Relaxed structures from a DFT study of Ni substituting for Sc at the Σ5 (310)[001] symmetric tilt grain boundary in L12 Al3Sc

They can include metastable forms and reference structures, such as a clean host or a free molecule. Learned potentials proposed many of the starting structures, and made any amorphous part.

A periodic cell (Al132NiSc43), relaxed in r2SCAN with the first 24 atoms held:
176
Lattice="8.1732 0 0 4.0866 12.923 0 0 0 29.1493" pbc="T T T"
Al 3.065 8.679 0.652
Al 7.152 8.679 0.652
Al 3.065 2.18 0.864
Al 7.152 2.18 0.864
Al 1.022 0.281 1.239
Al 5.108 0.281 1.239
Al 5.108 6.674 1.205
Al 9.195 6.674 1.205
Al 3.065 4.714 1.862
Al 7.152 4.714 1.862
Sc 7.152 11.267 1.947
Sc 11.238 11.267 1.947
Al 3.065 8.885 27.265
Al 7.152 8.885 27.265
Al 3.065 2.257 27.366
Al 7.152 2.257 27.366
Sc 5.108 10.694 28.375
Sc 9.195 10.694 28.375
Al 7.152 12.734 28.604
Al 11.238 12.734 28.604
Sc 5.108 3.984 28.725
Sc 9.195 3.984 28.725
Al 3.065 6.12 28.768
Al 7.152 6.12 28.768
Al 5.108 9.313 2.435
Al 9.194 9.313 2.436
Al 1.022 2.922 2.502
Al 5.108 2.924 2.502
Sc 3.065 7.364 3.225
Sc 7.152 7.361 3.221
Al 3.065 0.918 3.258
Al 7.153 0.921 3.253
Al 5.11 5.436 3.854
Al 9.194 5.436 3.854
Al 5.11 11.906 3.854
Al 9.192 11.905 3.855
Sc 3.065 3.528 4.531
Sc 7.153 3.522 4.529
Al 7.151 9.947 4.495
Al 11.238 9.952 4.498
Al 1.026 1.567 5.146
Al 5.105 1.567 5.145
Al 5.111 8.02 5.16
Al 9.193 8.021 5.16
Al 3.065 6.089 5.827
Al 7.15 6.09 5.823
Sc 7.15 12.531 5.808
Sc 11.237 12.548 5.779
Al 5.107 4.163 6.466
Al 9.195 4.163 6.467
Al 5.097 10.592 6.452
Al 9.204 10.592 6.453
Al 3.064 2.21 7.094
Al 7.15 2.217 7.084
Sc 3.064 8.655 7.116
Sc 7.15 8.659 7.12
Al 1.02 0.265 7.717
Al 5.107 0.266 7.717
Al 5.102 6.738 7.762
Al 9.2 6.739 7.763
Sc 3.063 4.785 8.424
Sc 7.149 4.805 8.43
Al 7.149 11.23 8.379
Al 11.235 11.217 8.427
Al 1.025 2.852 9.049
Al 5.1 2.852 9.05
Al 5.039 9.303 9.124
Al 9.258 9.304 9.124
Sc 3.062 0.897 9.647
Sc 7.149 0.926 9.597
Al 3.063 7.433 9.822
Al 7.149 7.37 9.767
Al 5.091 11.88 10.257
Al 9.205 11.882 10.258
Al 5.094 5.462 10.369
Al 9.203 5.462 10.37
Sc 7.148 9.954 10.921
Al 3.062 3.425 11.004
Al 7.147 3.422 10.998
Al 1.028 1.496 11.617
Al 5.097 1.496 11.618
Al 5.081 8.023 11.733
Al 9.216 8.022 11.733
Al 11.235 12.568 12.018
Al 7.149 12.419 12.344
Sc 3.063 5.964 12.4
Sc 7.149 5.96 12.363
Al 5.106 3.996 12.679
Al 9.191 3.997 12.679
Al 4.979 10.605 12.671
Al 9.319 10.605 12.67
Sc 3.061 2.142 13.762
Sc 7.148 2.226 13.818
Al 0.935 0.133 14.018
Al 5.19 0.133 14.018
Ni 11.235 11.404 13.997
Sc 3.063 8.775 14.14
Sc 7.15 8.934 14.097
Al 5.129 6.759 14.176
Al 9.172 6.758 14.177
Al 5.112 4.232 15.214
Al 9.194 4.23 15.214
Al 5.035 10.68 15.37
Al 9.263 10.679 15.37
Al 7.152 12.566 15.732
Al 3.065 6.213 15.758
Al 7.152 6.243 15.782
Al 11.237 12.731 15.965
Al 5.117 8.196 16.412
Al 9.187 8.195 16.411
Sc 1.06 1.677 16.523
Sc 5.069 1.677 16.522
Al 3.065 3.622 17.016
Al 7.152 3.601 17.004
Al 7.15 9.992 17.044
Al 11.237 9.976 17.095
Sc 5.113 5.562 17.784
Sc 9.191 5.562 17.784
Al 5.112 11.991 17.788
Al 9.188 11.992 17.788
Al 3.065 0.997 18.417
Al 7.151 1.05 18.441
Al 3.065 7.483 18.421
Al 7.152 7.493 18.424
Al 1.024 2.972 19.065
Al 5.108 2.973 19.065
Sc 5.105 9.396 19.103
Sc 9.195 9.397 19.102
Al 3.065 4.908 19.721
Al 7.151 4.904 19.723
Al 7.15 11.342 19.709
Al 11.236 11.355 19.713
Sc 5.105 0.368 20.35
Sc 1.025 0.368 20.35
Al 5.109 6.837 20.385
Al 9.195 6.838 20.385
Al 3.064 2.319 21.007
Al 7.151 2.321 21.012
Al 3.064 8.767 21.04
Al 7.151 8.767 21.039
Sc 5.108 4.264 21.682
Sc 9.196 4.264 21.682
Al 5.109 10.713 21.675
Al 9.194 10.713 21.675
Al 3.065 6.2 22.318
Al 7.152 6.198 22.317
Al 7.152 12.647 22.301
Al 11.238 12.647 22.298
Al 1.022 1.672 22.939
Al 5.107 1.673 22.939
Sc 5.109 8.134 22.994
Sc 9.195 8.134 22.994
Al 3.065 3.624 23.616
Al 7.151 3.626 23.617
Al 7.152 10.074 23.636
Al 11.239 10.074 23.636
Sc 5.109 12.026 24.245
Sc 9.195 12.026 24.245
Al 5.108 5.561 24.316
Al 9.195 5.561 24.317
Al 3.066 1.021 24.874
Al 7.152 1.02 24.874
Al 3.067 7.456 24.939
Al 7.153 7.456 24.939
Sc 1.022 2.962 25.483
Sc 5.109 2.962 25.483
Al 5.108 9.483 25.588
Al 9.195 9.482 25.588
Al 7.151 11.401 26.224
Al 11.238 11.401 26.224
Al 3.065 4.859 26.339
Al 7.152 4.858 26.341
Al 1.021 0.443 26.894
Al 5.109 0.444 26.894
Sc 5.108 6.898 26.942
Sc 9.195 6.898 26.942

A periodic cell (Al132NiSc43), relaxed in r2SCAN with the first 24 atoms held:
176
Lattice="8.1732 0 0 4.0866 12.923 0 0 0 29.1493" pbc="T T T"
Al 3.065 8.679 0.652
Al 7.152 8.679 0.652
Al 3.065 2.18 0.864
Al 7.152 2.18 0.864
Al 1.022 0.281 1.239
Al 5.108 0.281 1.239
Al 5.108 6.674 1.205
Al 9.195 6.674 1.205
Al 3.065 4.714 1.862
Al 7.152 4.714 1.862
Sc 7.152 11.267 1.947
Sc 11.238 11.267 1.947
Al 3.065 8.885 27.265
Al 7.152 8.885 27.265
Al 3.065 2.257 27.366
Al 7.152 2.257 27.366
Sc 5.108 10.694 28.375
Sc 9.195 10.694 28.375
Al 7.152 12.734 28.604
Al 11.238 12.734 28.604
Sc 5.108 3.984 28.725
Sc 9.195 3.984 28.725
Al 3.065 6.12 28.768
Al 7.152 6.12 28.768
Al 5.108 9.318 2.432
Al 9.195 9.318 2.433
Al 1.024 2.925 2.505
Al 5.108 2.926 2.505
Sc 3.065 7.369 3.218
Sc 7.153 7.369 3.211
Al 3.066 0.933 3.257
Al 7.153 0.932 3.255
Al 5.11 5.444 3.853
Al 9.194 5.444 3.852
Al 5.108 11.923 3.851
Al 9.194 11.924 3.85
Sc 3.066 3.536 4.546
Sc 7.153 3.533 4.539
Al 7.151 9.966 4.491
Al 11.238 9.967 4.489
Al 5.111 8.035 5.147
Al 9.193 8.035 5.147
Al 1.021 1.585 5.157
Al 5.111 1.585 5.157
Al 3.066 6.108 5.818
Al 7.152 6.106 5.813
Sc 7.151 12.572 5.789
Sc 11.238 12.564 5.786
Al 5.11 10.627 6.438
Al 9.194 10.627 6.438
Al 5.112 4.174 6.472
Al 9.192 4.175 6.473
Al 3.065 2.232 7.122
Al 7.152 2.229 7.117
Sc 3.064 8.691 7.099
Sc 7.151 8.684 7.115
Al 1.019 0.309 7.742
Al 5.109 0.308 7.742
Al 5.104 6.749 7.744
Al 9.198 6.749 7.746
Sc 3.064 4.818 8.406
Sc 7.151 4.811 8.412
Al 7.151 11.287 8.368
Al 11.237 11.289 8.369
Al 5.101 9.33 9.037
Al 9.2 9.331 9.037
Al 1.026 2.894 9.085
Al 5.102 2.894 9.085
Sc 3.064 0.94 9.688
Sc 7.151 0.952 9.703
Al 7.152 7.394 9.725
Al 3.064 7.374 9.804
Al 5.111 11.946 10.309
Al 9.19 11.946 10.309
Al 5.067 5.52 10.381
Al 9.233 5.519 10.381
Sc 7.15 10.004 10.886
Sc 11.237 10.012 10.894
Al 7.15 3.5 11.033
Al 3.063 3.589 11.065
Al 1.036 1.591 11.68
Al 5.093 1.591 11.68
Al 5.078 8.075 11.709
Al 9.221 8.076 11.709
Sc 7.151 6.084 12.304
Al 7.15 12.517 12.317
Al 11.237 12.502 12.337
Al 5.081 4.148 12.713
Al 9.221 4.149 12.713
Al 5.118 10.672 12.782
Al 9.182 10.673 12.783
Sc 3.064 2.237 13.831
Sc 7.151 2.249 13.828
Ni 3.066 5.036 13.791
Al 1.022 0.182 14.043
Al 5.106 0.183 14.043
Al 4.947 6.645 14.018
Al 9.357 6.644 14.017
Sc 7.149 8.807 14.076
Sc 3.064 8.922 14.109
Al 4.976 4.179 15.272
Al 9.33 4.177 15.272
Al 5.117 10.67 15.424
Al 9.183 10.672 15.423
Al 7.152 6.16 15.641
Al 7.153 12.62 15.826
Al 11.239 12.603 15.815
Al 3.066 6.214 15.886
Al 5.118 8.105 16.356
Al 9.188 8.105 16.357
Sc 1.013 1.618 16.549
Sc 5.119 1.619 16.549
Al 7.152 3.589 16.97
Al 7.151 9.945 17.045
Al 11.237 9.932 17.041
Al 3.066 3.547 17.118
Sc 5.129 5.521 17.824
Sc 9.175 5.521 17.824
Al 5.112 11.957 17.815
Al 9.192 11.957 17.815
Al 3.067 0.972 18.441
Al 7.153 0.972 18.439
Al 3.065 7.446 18.433
Al 7.152 7.453 18.381
Al 1.009 2.93 19.088
Al 5.123 2.93 19.089
Sc 5.111 9.363 19.081
Sc 9.191 9.363 19.082
Al 3.065 4.87 19.743
Al 7.152 4.877 19.739
Al 7.151 11.315 19.719
Al 11.238 11.314 19.713
Sc 1.022 0.335 20.367
Sc 5.111 0.335 20.367
Al 5.112 6.814 20.39
Al 9.193 6.813 20.39
Al 3.065 2.291 21.018
Al 7.152 2.289 21.024
Al 3.066 8.746 21.036
Al 7.152 8.741 21.03
Sc 5.111 4.241 21.694
Sc 9.194 4.241 21.694
Al 5.108 10.684 21.674
Al 9.196 10.684 21.674
Al 3.066 6.179 22.322
Al 7.152 6.179 22.325
Al 7.152 12.623 22.306
Al 11.239 12.621 22.306
Al 1.024 1.651 22.948
Al 5.107 1.651 22.948
Sc 5.11 8.116 22.996
Sc 9.196 8.116 22.996
Al 3.066 3.609 23.622
Al 7.152 3.608 23.623
Al 7.153 10.056 23.637
Al 11.24 10.055 23.638
Sc 5.109 12.009 24.246
Sc 9.196 12.009 24.246
Al 5.109 5.548 24.321
Al 9.195 5.548 24.321
Al 3.066 1.007 24.88
Al 7.153 1.007 24.88
Al 3.067 7.446 24.939
Al 7.153 7.446 24.94
Sc 1.022 2.951 25.485
Sc 5.109 2.951 25.485
Al 5.108 9.473 25.588
Al 9.195 9.473 25.588
Al 7.151 11.393 26.225
Al 11.238 11.394 26.225
Al 3.066 4.852 26.342
Al 7.152 4.852 26.342
Al 1.022 0.437 26.895
Al 5.109 0.437 26.895
Sc 5.108 6.894 26.942
Sc 9.195 6.893 26.942

A periodic cell (Al132NiSc43), relaxed in r2SCAN with the first 24 atoms held:
176
Lattice="8.1732 0 0 4.0866 12.923 0 0 0 29.1493" pbc="T T T"
Al 3.065 8.679 0.652
Al 7.152 8.679 0.652
Al 3.065 2.18 0.864
Al 7.152 2.18 0.864
Al 1.022 0.281 1.239
Al 5.108 0.281 1.239
Al 5.108 6.674 1.205
Al 9.195 6.674 1.205
Al 3.065 4.714 1.862
Al 7.152 4.714 1.862
Sc 7.152 11.267 1.947
Sc 11.238 11.267 1.947
Al 3.065 8.885 27.265
Al 7.152 8.885 27.265
Al 3.065 2.257 27.366
Al 7.152 2.257 27.366
Sc 5.108 10.694 28.375
Sc 9.195 10.694 28.375
Al 7.152 12.734 28.604
Al 11.238 12.734 28.604
Sc 5.108 3.984 28.725
Sc 9.195 3.984 28.725
Al 3.065 6.12 28.768
Al 7.152 6.12 28.768
Al 5.108 9.306 2.432
Al 9.195 9.306 2.432
Al 1.023 2.914 2.502
Al 5.108 2.914 2.502
Sc 3.065 7.347 3.217
Sc 7.152 7.347 3.216
Al 3.066 0.913 3.253
Al 7.152 0.913 3.254
Al 5.108 11.896 3.849
Al 9.194 11.896 3.849
Al 5.107 5.419 3.853
Al 9.196 5.419 3.854
Sc 3.066 3.505 4.535
Sc 7.152 3.506 4.534
Al 7.151 9.934 4.486
Al 11.238 9.933 4.488
Al 1.024 1.55 5.149
Al 5.107 1.55 5.15
Al 5.107 7.997 5.147
Al 9.196 7.997 5.147
Al 3.064 6.062 5.819
Al 7.151 6.063 5.817
Sc 7.151 12.522 5.785
Sc 11.237 12.527 5.783
Al 5.107 10.572 6.431
Al 9.195 10.572 6.432
Al 5.106 4.131 6.469
Al 9.197 4.13 6.469
Al 3.064 2.18 7.107
Al 7.151 2.185 7.097
Sc 3.064 8.623 7.119
Sc 7.151 8.628 7.102
Al 1.026 0.238 7.724
Al 5.102 0.239 7.723
Al 5.112 6.693 7.753
Al 9.19 6.693 7.754
Sc 3.063 4.758 8.431
Sc 7.15 4.753 8.416
Al 7.15 11.206 8.371
Al 11.237 11.214 8.352
Al 5.111 9.263 9.037
Al 9.19 9.262 9.038
Al 1.023 2.816 9.064
Al 5.104 2.816 9.064
Sc 7.15 0.87 9.633
Sc 3.064 0.855 9.667
Al 3.063 7.319 9.778
Al 7.151 7.319 9.769
Al 5.115 11.86 10.291
Al 9.185 11.861 10.292
Al 5.117 5.42 10.38
Al 9.182 5.419 10.38
Sc 7.149 9.924 10.948
Sc 11.237 9.927 10.896
Al 3.063 3.385 11.011
Al 7.15 3.41 11.011
Al 1.031 1.469 11.652
Al 5.097 1.469 11.653
Al 5.123 7.986 11.7
Al 9.177 7.986 11.699
Al 11.237 12.565 12.122
Sc 3.063 5.952 12.411
Al 7.15 12.405 12.382
Sc 7.151 5.979 12.471
Al 5.099 3.964 12.672
Al 9.2 3.963 12.671
Al 5.047 10.558 12.811
Al 9.253 10.559 12.809
Sc 3.064 2.143 13.815
Sc 7.149 2.234 13.823
Al 0.928 0.114 14.072
Al 5.199 0.112 14.071
Ni 11.237 11.328 14.066
Al 5.034 6.963 14.217
Al 9.269 6.964 14.218
Sc 7.151 8.984 14.188
Al 5.129 4.318 15.18
Al 9.178 4.319 15.18
Al 5 10.619 15.424
Al 9.3 10.616 15.422
Al 7.152 6.25 15.722
Al 3.065 6.231 15.78
Al 7.152 12.603 15.783
Al 11.237 12.739 15.978
Sc 1.05 1.723 16.52
Sc 5.077 1.724 16.519
Al 5.205 8.208 16.505
Al 9.1 8.208 16.505
Al 7.151 3.647 17.002
Al 3.065 3.663 16.993
Al 7.152 10.077 17.09
Al 11.236 10.07 17.17
Sc 5.107 5.596 17.786
Sc 9.196 5.596 17.786
Al 5.11 12.052 17.808
Al 9.189 12.052 17.807
Al 3.064 1.044 18.427
Al 7.151 1.09 18.45
Al 3.065 7.522 18.416
Al 7.152 7.527 18.436
Al 1.023 3.012 19.065
Al 5.107 3.013 19.065
Sc 5.098 9.446 19.118
Sc 9.203 9.445 19.119
Al 3.065 4.936 19.723
Al 7.151 4.94 19.722
Al 7.15 11.388 19.726
Al 11.236 11.408 19.725
Sc 1.024 0.413 20.366
Sc 5.105 0.413 20.366
Al 5.108 6.869 20.392
Al 9.196 6.869 20.393
Al 3.064 2.355 21.013
Al 7.15 2.357 21.017
Al 7.151 8.799 21.041
Al 3.065 8.81 21.052
Sc 5.107 4.292 21.686
Sc 9.196 4.293 21.686
Al 5.109 10.747 21.685
Al 9.193 10.748 21.685
Al 3.065 6.225 22.319
Al 7.151 6.225 22.318
Al 7.151 12.678 22.311
Al 11.238 12.68 22.31
Al 1.023 1.701 22.947
Al 5.106 1.701 22.946
Sc 5.108 8.16 22.995
Sc 9.196 8.159 22.996
Al 3.065 3.648 23.622
Al 7.151 3.65 23.621
Al 7.152 10.099 23.64
Al 11.239 10.097 23.644
Al 5.108 5.58 24.318
Al 9.194 5.581 24.318
Sc 5.108 12.048 24.252
Sc 9.195 12.048 24.252
Al 3.066 1.038 24.877
Al 7.152 1.038 24.878
Al 3.066 7.47 24.939
Al 7.153 7.472 24.937
Sc 1.021 2.977 25.488
Sc 5.109 2.977 25.488
Al 5.108 9.495 25.59
Al 9.195 9.495 25.59
Al 7.151 11.409 26.226
Al 11.238 11.41 26.227
Al 3.065 4.869 26.34
Al 7.152 4.869 26.34
Al 1.022 0.452 26.898
Al 5.108 0.452 26.898
Sc 5.109 6.905 26.942
Sc 9.194 6.906 26.942

A periodic cell (Al132NiSc43), relaxed in r2SCAN with the first 24 atoms held:
176
Lattice="8.1732 0 0 4.0866 12.923 0 0 0 29.1493" pbc="T T T"
Al 3.065 8.679 0.652
Al 7.152 8.679 0.652
Al 3.065 2.18 0.864
Al 7.152 2.18 0.864
Al 1.022 0.281 1.239
Al 5.108 0.281 1.239
Al 5.108 6.674 1.205
Al 9.195 6.674 1.205
Al 3.065 4.714 1.862
Al 7.152 4.714 1.862
Sc 7.152 11.267 1.947
Sc 11.238 11.267 1.947
Al 3.065 8.885 27.265
Al 7.152 8.885 27.265
Al 3.065 2.257 27.366
Al 7.152 2.257 27.366
Sc 5.108 10.694 28.375
Sc 9.195 10.694 28.375
Al 7.152 12.734 28.604
Al 11.238 12.734 28.604
Sc 5.108 3.984 28.725
Sc 9.195 3.984 28.725
Al 3.065 6.12 28.768
Al 7.152 6.12 28.768
Al 5.108 9.312 2.435
Al 9.195 9.312 2.436
Al 1.022 2.919 2.508
Al 5.109 2.92 2.508
Sc 3.065 7.358 3.221
Sc 7.152 7.357 3.221
Al 3.065 0.922 3.26
Al 7.152 0.922 3.261
Al 5.108 5.43 3.858
Al 9.195 5.429 3.857
Al 5.107 11.91 3.856
Al 9.194 11.909 3.857
Sc 3.066 3.519 4.546
Sc 7.151 3.519 4.546
Al 7.151 9.951 4.494
Al 11.237 9.951 4.494
Al 1.022 1.566 5.164
Al 5.108 1.567 5.165
Al 5.108 8.016 5.153
Al 9.194 8.016 5.154
Al 3.064 6.082 5.823
Al 7.15 6.082 5.823
Sc 7.15 12.546 5.8
Sc 11.237 12.546 5.8
Al 5.107 10.6 6.446
Al 9.194 10.6 6.445
Al 5.108 4.151 6.483
Al 9.194 4.15 6.481
Al 3.065 2.203 7.125
Al 7.149 2.203 7.125
Sc 3.063 8.659 7.114
Sc 7.151 8.659 7.115
Al 1.02 0.272 7.75
Al 5.107 0.27 7.752
Al 5.107 6.722 7.752
Al 9.194 6.721 7.754
Sc 3.062 4.783 8.438
Sc 7.15 4.784 8.438
Al 7.147 11.246 8.384
Al 11.239 11.247 8.383
Al 1.019 2.843 9.081
Al 5.106 2.843 9.088
Al 5.107 9.292 9.055
Al 9.193 9.293 9.058
Sc 3.059 0.894 9.7
Sc 7.153 0.893 9.7
Al 3.064 7.362 9.745
Al 7.149 7.362 9.746
Al 5.106 11.898 10.328
Al 9.193 11.899 10.326
Al 5.105 5.462 10.37
Al 9.192 5.462 10.374
Sc 7.153 9.955 10.928
Sc 11.233 9.955 10.927
Al 3.051 3.438 11.043
Al 7.162 3.438 11.043
Al 1.02 1.524 11.69
Al 5.107 1.511 11.683
Al 5.106 8.059 11.778
Al 9.193 8.057 11.778
Al 7.15 12.475 12.344
Al 11.236 12.476 12.343
Sc 3.068 6.029 12.352
Sc 7.145 6.028 12.354
Al 5.106 4.036 12.71
Al 9.193 4.058 12.757
Al 5.107 10.649 12.8
Al 9.194 10.669 12.824
Sc 3.063 2.222 13.825
Sc 7.15 2.222 13.828
Al 1.019 0.209 14.089
Al 5.106 0.182 14.083
Sc 3.056 8.882 14.144
Sc 7.159 8.883 14.145
Al 5.107 6.729 14.227
Al 9.194 6.724 14.187
Al 9.198 4.059 15.3
Al 5.11 4.17 15.258
Al 5.107 10.761 15.421
Al 9.195 10.717 15.46
Al 3.044 6.18 15.792
Al 7.174 6.179 15.792
Al 7.056 12.775 15.864
Al 11.334 12.777 15.865
Al 5.111 8.208 16.431
Al 9.195 8.163 16.426
Sc 5.108 1.649 16.536
Ni 1.028 1.985 16.899
Al 3.033 3.529 17.01
Al 7.188 3.526 17.007
Al 7.141 10.02 17.048
Al 11.247 10.019 17.048
Sc 5.109 5.545 17.79
Sc 9.196 5.548 17.798
Al 9.195 12.03 17.797
Al 5.11 12.093 17.774
Al 3 1.048 18.372
Al 7.221 1.048 18.372
Al 3.062 7.49 18.395
Al 7.158 7.49 18.396
Al 1.022 2.977 19.09
Al 5.112 2.961 19.052
Sc 5.109 9.401 19.097
Sc 9.195 9.438 19.072
Al 3.061 4.902 19.715
Al 7.156 4.902 19.715
Al 7.14 11.373 19.689
Al 11.251 11.375 19.689
Sc 5.109 0.377 20.345
Sc 1.024 0.373 20.384
Al 5.109 6.841 20.374
Al 9.196 6.848 20.374
Al 3.058 2.322 21.003
Al 7.16 2.322 21.004
Al 3.063 8.778 21.025
Al 7.156 8.779 21.025
Sc 5.108 4.258 21.654
Sc 9.196 4.273 21.687
Al 5.11 10.719 21.664
Al 9.196 10.719 21.665
Al 3.067 6.204 22.306
Al 7.152 6.203 22.306
Al 7.155 12.653 22.295
Al 11.238 12.654 22.295
Al 1.022 1.681 22.944
Al 5.11 1.677 22.935
Sc 5.109 8.14 22.983
Sc 9.196 8.135 22.988
Al 3.068 3.628 23.612
Al 7.151 3.628 23.611
Al 7.155 10.076 23.629
Al 11.237 10.076 23.629
Sc 5.109 12.028 24.237
Sc 9.196 12.031 24.236
Al 5.109 5.562 24.309
Al 9.195 5.566 24.314
Al 3.067 1.024 24.871
Al 7.153 1.024 24.87
Al 3.067 7.459 24.933
Al 7.153 7.459 24.932
Sc 1.022 2.966 25.481
Sc 5.109 2.964 25.483
Al 5.108 9.484 25.583
Al 9.195 9.484 25.584
Al 7.151 11.401 26.22
Al 11.239 11.401 26.22
Al 3.066 4.861 26.337
Al 7.151 4.861 26.337
Al 1.022 0.443 26.891
Al 5.109 0.445 26.892
Sc 5.108 6.899 26.938
Sc 9.195 6.898 26.936

A periodic cell (Al132NiSc43), relaxed in r2SCAN with the first 24 atoms held:
176
Lattice="8.1732 0 0 4.0866 12.923 0 0 0 29.1493" pbc="T T T"
Al 3.065 8.679 0.652
Al 7.152 8.679 0.652
Al 3.065 2.18 0.864
Al 7.152 2.18 0.864
Al 1.022 0.281 1.239
Al 5.108 0.281 1.239
Al 5.108 6.674 1.205
Al 9.195 6.674 1.205
Al 3.065 4.714 1.862
Al 7.152 4.714 1.862
Sc 7.152 11.267 1.947
Sc 11.238 11.267 1.947
Al 3.065 8.885 27.265
Al 7.152 8.885 27.265
Al 3.065 2.257 27.366
Al 7.152 2.257 27.366
Sc 5.108 10.694 28.375
Sc 9.195 10.694 28.375
Al 7.152 12.734 28.604
Al 11.238 12.734 28.604
Sc 5.108 3.984 28.725
Sc 9.195 3.984 28.725
Al 3.065 6.12 28.768
Al 7.152 6.12 28.768
Al 5.108 9.303 2.432
Al 9.194 9.303 2.432
Al 1.022 2.914 2.498
Al 5.109 2.914 2.498
Al 3.066 0.91 3.247
Al 7.152 0.909 3.248
Sc 3.066 7.343 3.217
Sc 7.152 7.342 3.219
Al 5.107 11.888 3.843
Al 9.195 11.887 3.844
Al 5.109 5.416 3.851
Al 9.195 5.416 3.85
Sc 3.066 3.505 4.528
Sc 7.152 3.503 4.526
Al 7.151 9.923 4.484
Al 11.238 9.923 4.486
Al 1.022 1.544 5.134
Al 5.109 1.544 5.135
Al 5.109 7.985 5.154
Al 9.195 7.985 5.153
Al 3.064 6.057 5.814
Al 7.151 6.053 5.825
Sc 7.151 12.513 5.769
Sc 11.238 12.514 5.771
Al 5.109 10.554 6.423
Al 9.195 10.554 6.423
Al 5.114 4.128 6.465
Al 9.189 4.128 6.464
Al 3.064 2.176 7.076
Al 7.151 2.18 7.083
Sc 3.064 8.605 7.12
Sc 7.151 8.609 7.114
Al 1.022 0.224 7.69
Al 5.107 0.224 7.689
Al 5.112 6.677 7.779
Al 9.19 6.677 7.778
Al 7.15 11.19 8.337
Al 11.236 11.185 8.35
Sc 3.064 4.755 8.403
Sc 7.15 4.746 8.451
Al 1.004 2.807 9.019
Al 5.122 2.806 9.019
Al 9.196 9.23 9.05
Al 5.104 9.229 9.05
Sc 3.063 0.841 9.604
Sc 7.15 0.827 9.607
Al 3.064 7.302 9.778
Al 7.151 7.282 9.811
Al 5.095 11.83 10.252
Al 9.205 11.83 10.253
Al 5.109 5.37 10.451
Al 9.19 5.37 10.451
Al 3.065 3.434 10.876
Sc 7.15 9.9 10.887
Sc 11.237 9.927 10.931
Al 7.151 3.361 11.06
Al 0.951 1.419 11.515
Al 5.176 1.42 11.514
Al 5.127 8.011 11.782
Al 9.174 8.011 11.78
Al 7.151 12.385 12.167
Sc 3.063 6.017 12.417
Al 11.237 12.46 12.405
Ni 3.064 1.796 12.606
Sc 7.151 5.831 12.565
Al 1.275 3.721 12.819
Al 4.854 3.723 12.82
Al 5.134 10.7 12.775
Al 9.167 10.7 12.775
Sc 7.151 2.218 13.81
Al 1.267 0.397 13.967
Al 4.862 0.399 13.965
Al 5.09 6.935 14.232
Al 9.213 6.938 14.232
Sc 7.15 9.037 14.175
Sc 3.065 9.098 14.175
Al 5.324 4.417 15.215
Al 8.984 4.42 15.213
Al 5.118 10.878 15.423
Al 9.184 10.876 15.424
Al 11.24 12.742 15.682
Al 3.065 6.31 15.794
Al 7.152 6.407 15.81
Al 7.153 12.658 15.938
Sc 1.034 1.762 16.491
Sc 5.098 1.762 16.492
Al 5.094 8.324 16.462
Al 9.212 8.324 16.463
Al 3.067 3.727 17.032
Al 7.153 3.667 17.117
Al 7.151 10.087 17.102
Al 11.238 10.098 17.099
Sc 5.109 5.645 17.812
Sc 9.195 5.645 17.812
Al 5.082 12.071 17.834
Al 9.222 12.072 17.833
Al 3.066 1.091 18.418
Al 7.153 1.074 18.414
Al 3.065 7.571 18.443
Al 7.151 7.559 18.453
Al 1.031 3.036 19.074
Al 5.101 3.036 19.074
Sc 5.109 9.464 19.141
Sc 9.193 9.463 19.141
Al 3.065 4.958 19.73
Al 7.151 4.961 19.74
Al 7.151 11.417 19.725
Al 11.237 11.415 19.735
Sc 1.025 0.43 20.366
Sc 5.107 0.429 20.366
Al 5.104 6.89 20.405
Al 9.2 6.89 20.405
Al 3.065 2.373 21.023
Al 7.151 2.371 21.004
Al 3.065 8.819 21.06
Al 7.151 8.821 21.064
Sc 5.108 4.307 21.698
Sc 9.196 4.307 21.698
Al 5.113 10.764 21.695
Al 9.191 10.764 21.695
Al 3.066 6.239 22.332
Al 7.152 6.239 22.333
Al 7.152 12.694 22.313
Al 11.239 12.694 22.313
Al 1.021 1.712 22.951
Al 5.11 1.712 22.951
Sc 5.109 8.171 23.006
Sc 9.196 8.171 23.005
Al 3.065 3.658 23.628
Al 7.152 3.657 23.627
Al 7.153 10.108 23.649
Al 11.24 10.108 23.649
Al 5.109 5.589 24.327
Al 9.194 5.589 24.327
Sc 5.109 12.057 24.257
Sc 9.196 12.056 24.257
Al 3.066 1.047 24.877
Al 7.153 1.046 24.879
Al 3.067 7.477 24.943
Al 7.153 7.476 24.944
Sc 1.021 2.983 25.494
Sc 5.109 2.984 25.494
Al 5.108 9.502 25.595
Al 9.195 9.502 25.595
Al 7.151 11.414 26.23
Al 11.238 11.413 26.229
Al 3.065 4.873 26.344
Al 7.152 4.873 26.343
Al 1.022 0.456 26.901
Al 5.108 0.456 26.901
Sc 5.108 6.91 26.948
Sc 9.195 6.91 26.948
